First-principles data

We ran HSE06 on r²SCAN geometries on an In atom (neighbours O at 2.08, 2.09, 2.11, 2.13 and 2.16 Å; nearest metal Zn at 3.12 Å; 2.65 Å from the defect) at interstitial H (charge +1; as a hydroxyl; nearest metals Zn at 2.4 Å, In at 2.5 Å, Zn at 2.6 Å, In at 2.7 Å and Zn at 2.7 Å) in amorphous In-Zn mixed oxide with a molar In-to-Zn ratio of 1:1 (remark: such values missed their lab check, which had only other elements; a learned potential made the glass; includes a lasting rearrangement of the glass) and found that its quadrupole coupling C_Q of ¹¹⁵In is 218 MHz and its field-gradient asymmetry η is 0.72.

When an As dangling bond (backed by two Ga and one In) with added F near the interface of Al2O3 on In0.5Ga0.5As(110) (1.0 Å into the In0.5Ga0.5As from interface 2, the lower (110) face of In0.5Ga0.5As against Al2O3) is calculated with HSE06 (remark: one site in one model; shallow levels aren't counted; a lower structure may be missing; the passivant also bonds to other atoms; the passivant doesn't stay bonded at the defect; the defect moves or rebonds away from this site), the stable charge with the Fermi level at the VBM of In0.5Ga0.5As is 0.00 e and the stable charge with the Fermi level at the CBM of In0.5Ga0.5As is -2 e.

We ran scalar-relativistic r²SCAN on the aluminum–copper neutral-atom pair in isolation (lowest electronic state found) and found that its highest occupied orbital energy (1.8 Å apart) is -4.44 eV and its highest occupied orbital energy (2 Å apart) is -4.53 eV.

When one NO molecule in hydrogenated amorphous silicon carbonitride (SiCN:H) with 39% H (modelled as Si36N22C28H54) (at one cell's bottleneck, in a ring of 13 Si, 10 C and 3 N atoms, centred 1.89 Å from the nearest atom of the undisturbed glass, closest contact N to H 2.14 Å) is calculated with rev-vdW-DF2 on r²SCAN+rVV10 geometries (remark: not checked against measurements; the glass is a bond-switching model; the search can miss sites where the gas takes an electron or reacts), the barrier to permeation (highest point of the easiest path through the glass, relative to the free gas) is 0.36 eV and the barrier to diffusion (highest point of the easiest path through the glass, relative to the lowest site) is 0.70 eV.

When the transition state of the gas-phase protolysis Ni(CH2CHCH2)Cp + N2H4 → Ni(CH2CHCH2)(NH2NH) + CpH (singlet path) is calculated with ωB97X-D3(BJ), the magnitude of the imaginary frequency is 584 cm-1 and the total Hirshfeld charge on the first reactant's atoms is 0.07 e.

When gaseous nPrCOOH (name: butyric acid) is calculated with CCSD(T)//ωB97X-D3(BJ), the vertical ionization energy is 10.71 eV.

We ran LC-ωPBE-D3(BJ)/SMD//B3LYP-D4 on the aqueous cleavage of the Si-O bond of Si(OH)2-O in the ring Si(OH)2O(Si(OH)2O)3 (a cluster model of SiO2) by water (helped by H3PO4) (3 further explicit waters, etchant at 1 mol/L, associative path) (remark: this method missed its lab check; the change with temperature is unreliable) and found that its log10 of the Eyring rate per bond in s⁻¹ (80 °C, 1 mol/L of etchant) is 1.5 and its log10 of the Eyring rate per bond in s⁻¹ (160 °C, 1 mol/L of etchant) is 2.0.

When regular Si–O bond near the interface between amorphous InGaZnO4 and amorphous SiO2 on top of it (0.1 Å into the amorphous InGaZnO4 from interface 2, total charge 0, reaction: Si-O + H2 → Si-H + H-O) is calculated with r²SCAN+rVV10 (remark: one path at one site in one model; an end point may not be fully relaxed; the path dips below its start; the path dips below its end; the products have a lower arrangement; not checked against measurements), the reaction energy (final less initial state) is 1.27 eV.

When SiF4/RuAl(110), clean surface (coverage 1.00 per nm², intact) is calculated with r²SCAN+rVV10 (remark: this method missed its lab check; partly dissociated, with a bond stretched by over 18%; at best metastable, as a reacted form is lower in r2SCAN+rVV10), the adsorption energy (negative if bound) is -0.51 eV.

We ran harmonic transition-state theory on RPBE//rev-vdW-DF2 on the bond scission of adsorbed Ta(CH2)(CH3) that gives Ta(CH3)* and CH2* on the Al-terminated (110) surface of Al3Ta (remark: the saddle has no imaginary mode on a rigid slab) and found that its log10 of the forward rate constant in s⁻¹ (200 °C) is 3.3, its log10 of the forward rate constant in s⁻¹ (300 °C) is 5.0, its log10 of the forward rate constant in s⁻¹ (400 °C) is 6.2 and its log10 of the backward rate constant in s⁻¹ (300 °C, per site at unit coverages) is 11.3.

We ran r²SCAN+rVV10//PBE0-D3(BJ) on the gas-phase reaction Al(CH3CH(CH2)CH3)3 → Al(CH3CH(CH2)CH3)2(CH3) + CH3CHCH2 (remark: the same calculation in ωB97M-V missed its lab check on main-group barriers) and found that its activation enthalpy at 298 K (one step) is 129.4 kJ/mol.

We ran G0W0@r²SCAN + r²SCAN relaxation energies on Ir on In's site in ZnInGaO4 in R3m (remark: spin-orbit coupling matters here, and is left out; less sure for a partly filled d or f shell; the host's gap may be too narrow; a doubtful quasiparticle; not converged with the cell's size; not checked against measurements) and found that its transition level above valence band (+1/0) is 2.33 eV.

When dissociative electron capture by gaseous CH2=CHCN to yield CH2CCN and H⁻ (parent molecule: acrylonitrile) is calculated with r²SCAN-D4//ωB97X-D3(BJ) (remark: not checked against measurements), the thermochemical threshold energy at 0 K is 3.44 eV.

When interstitial Ru in GeAsSe in Pnna is calculated with r²SCAN+rVV10 (remark: the guest may have taken a host atom's site), the distance from the Ru atom to its nearest neighbour, Ge (charge -2) is 2.32 Å.

When hexagonal Ba-Zn-Sn compound BaZnSn in P6_3/mmc (r2SCAN structure) is calculated with PBEsol, the mean Fermi velocity is 4.72 ×10⁵ m/s.

We ran PBEsol on substitutional Hf on the Mo site at the 1/2⟨111⟩ edge dislocation in cubic Mo (molybdenum) in Im-3m (Burgers vector 1/2⟨111⟩, line along ⟨112⟩, glide plane (110), one defect per 7.7 Å of line) (remark: the same calculation in r2SCAN missed its lab check in other metals) and found that its binding energy to the dislocation (positive if they attract) is 0.78 eV.

When HfO2:Ti (Pca2₁, Ti on 6.25% of cation sites) ((001) film at 0% biaxial strain, one quasi-random Hf30Ti2O64 cell, single domain, axis 1 the long one and 3 along the polarization as counted from fluorite) is calculated with r²SCAN+rVV10 (remark: not checked against measurements), the elastic constant C44 is 96 GPa, the elastic constant C55 is 92 GPa and the elastic constant C66 is 138 GPa.

When a C atom (bonded to 2 H, C and Al; one of 3 alike) of intact adsorbed AlEt3 on OH-terminated 4H-SiC(0001) (one OH per surface Si atom) (coverage 1.02 per nm²) is calculated with r²SCAN+rVV10 (remark: an idealized termination), the bond length C-H is 1.10 Å, the bond length C-C is 1.54 Å, the bond length C-Al is 1.99 Å and the height above the adsorbate-free surface's top heavy atom is 2.7 Å.

When Al diffusing by the vacancy mechanism in hexagonal Zr (zirconium) in P6_3/mmc (on Zr's site, paired with a vacancy of Zr) is calculated with r2SCAN (remark: not checked against measurements), the migration barrier (within the (001) plane) is 1.13 eV, the upper bound on the migration barrier (in all three dimensions) is 1.26 eV, the top of the highest hop in which the guest moves (above the lowest guest-vacancy pair) is 1.13 eV and the solute-vacancy binding energy (positive if they attract) is -0.02 eV.

We ran r²SCAN+rVV10 on a free-standing (112) film of 6 cation layers cut from anatase (I41/amd) TiO2 (with 3 HF taken up on each face per 29 Å² cell) (remark: not checked against measurements; some molecules are loosely bound and turn easily; sensitive to the arrangement of H; the k-mesh can miss a band edge) and found that its electron affinity (from the bulk band edge, mean of both faces) is 5.55 eV.

When a Zn atom (bonded to 4 O; 3.80 Å from the defect) at interstitial H (charge +1; as a hydroxyl; nearest metals Zn at 2.2 Å, Zn at 2.4 Å, Zn at 2.4 Å, Ga at 2.6 Å and Zn at 2.8 Å) in amorphous 1:3:6 indium-gallium-zinc oxide is calculated with r2SCAN (remark: such values missed their lab check; a learned potential made the glass; includes a lasting rearrangement of the glass; the sign means little, as η is near 1), the quadrupole coupling C_Q of ⁶⁷Zn is 14.4 MHz and the field-gradient asymmetry η is 0.92.

We ran transition-state theory on r²SCAN+rVV10 on the reaction [C5HF6O2]* + Ru(tmm)(CO)3 → [C5HF6O2]Ru(tmm)(CO)2* + CO (Ru(tmm)(CO)3 = tricarbonyl(trimethylenemethane)ruthenium) at a full inhibitor layer of hexafluoroacetylacetone (enol) (bound by Hhfac → C5HO2F6* + ½ H2; 2.8 per nm²), less one molecule per cell, on bare TiN(100) (1.78 nm² cell, gas at 10 Pa) (remark: not checked against measurements; a structure isn't fully relaxed; from a constrained structure, not a true saddle; its electronic state is in doubt; the final products' energy is unknown; with estimated vibrations) and found that its log10 of the net rate per site in s⁻¹, ignoring competing reactions (150 °C) is -29.9, its log10 of the net rate per site in s⁻¹, ignoring competing reactions (250 °C) is -24.6 and its log10 of the net rate per site in s⁻¹, ignoring competing reactions (350 °C) is -21.0.

We ran r2SCAN on cubic Cu (copper) in Fm-3m (under a constant hydrostatic tension of 2 GPa, in tension along [100], other stresses relaxed, stress and strain counted from the hydrostatic state) (remark: past the first instability in r2SCAN) and found that its transverse strain (perpendicular to the load and to [010], at 37.5% tensile strain) is -6.2 %, its transverse strain (perpendicular to the load and to [010], at 40% tensile strain) is -6.4 % and its transverse strain (perpendicular to the load and to [010], at 42.5% tensile strain) is -6.5 %.

We ran RPBE ΔSCF on r²SCAN+rVV10 geometries on an O atom (bonded to C, and to Al of the surface; one of 2 alike) of intact adsorbed Mo(CO)6 on bare NiAl(110) (coverage 1.08 per nm²) (remark: its lab check passed, but had no case like this; at best metastable, as a reacted form is lower) and found that its core-level O 1s binding energy (from the Fermi level, calibrated to one measured line) is 531.63 eV.

When aq. HO2⁻ oxidation of SiH2(OH)-SiH(SiH3)2 (Si-Si bond, Si cluster model) (3 further explicit waters, etchant at 1 mol/L, multistep oxidation) is calculated with PBE0-D3(BJ)/SMD//B3LYP-D4 (remark: this method missed its lab check), the Gibbs energy of the reactant complex relative to the separated reactants (25 °C) is -15.4 kJ/mol, the Gibbs energy of the first transition state relative to the separated reactants (Si-O forms, 25 °C) is 23.4 kJ/mol, the Gibbs energy of the intermediate relative to the separated reactants (adduct, 25 °C) is 1.7 kJ/mol, the Gibbs energy of the second transition state relative to the separated reactants (Si-O forms, Si-Si breaks, O-O breaks and H transfer, 25 °C) is 2.2 kJ/mol and the Gibbs energy of the product complex relative to the separated reactants (25 °C) is -500.3 kJ/mol.

We ran ωB97M-V//r²SCAN+rVV10 on the reaction N-H* + AlMe2(OiPr) → N-AlMe(OiPr)* + CH4 (first ligand exchange) on NH2/H-terminated AlN(10-10), with one NH2 per surface Al and one H per surface N (0.93 nm² cell) (remark: not checked against measurements) and found that its adsorption energy before reaction (negative if bound) is -1.78 eV and its reaction energy (from the separated reactants to the separated products, at the best site found) is -2.99 eV.

When the gas-phase dissociation AsH(NMe2) → AsH + NMe2 is calculated with PBE0-D3(BJ)//ωB97X-D3(BJ) (remark: not checked against measurements), the bond dissociation energy at 0 K is 2.32 eV.

We ran rev-vdW-DF2 on Hf/N-terminated HfN(100) with an adlayer of C atoms (1.03 nm² cell) (remark: not checked against measurements; the program warned about an electronic state) and found that its mean formation energy per adsorbate (1.0 per nm², against CH4(g) and H2(g)) is 2.64 eV, its mean formation energy per adsorbate (3.9 per nm², against CH4(g) and H2(g)) is 2.49 eV and its mean formation energy per adsorbate (5.8 per nm², against CH4(g) and H2(g)) is 2.73 eV.

When SiMe3Cl adsorbed on α-cristobalite SiO2(101) with 4.9 F per nm² (coverage 0.61 per nm², intact) is calculated with RPA+rSE@PBEsol//r²SCAN+rVV10 (remark: not checked against measurements), the adsorption energy (negative if bound) is -0.40 eV.

We ran r²SCAN-D4/SMD//B3LYP-D4 on the aqueous cleavage of the Si-O bond of Si(OSi(OH)3)(OH)2-OSi(OH)3 (a cluster model of SiO2) by HF2⁻ (3 further explicit waters, etchant at 1 mol/L, associative path) (remark: this method missed its lab check) and found that its Gibbs energy barrier at 25 °C (largest rise from the reactants or any minimum reached first) is 42.0 kJ/mol and its log10 of the Eyring rate per bond in s⁻¹ (25 °C, 1 mol/L of etchant) is 5.4.

We ran r²SCAN+rVV10 on a C atom (in CO; bonded to O, and to Ir of the surface) of reacted COS (split into CO (on Ir) and S (on Ir)) on O-covered Ir(111) (0.25 ML, fcc sites, 2×2) (coverage 0.98 per nm²) (remark: other products may be lower) and found that its bond length C-O is 1.15 Å, its bond length C-Ir (to the surface) is 1.84 Å and its height above the adsorbate-free surface's top heavy atom is 0.8 Å.

When Nb3Si in I-4 (r2SCAN structure) is calculated with LAK + Boltzmann transport with a constant mean free path (remark: the same calculation in r2SCAN missed its lab check), the apparent carrier density from the size of the mean Hall coefficient at 295 K is 26.3 ×10²² cm⁻³ and the Hall mobility at 295 K per nm of mean free path is 0.0667 cm²/(V s).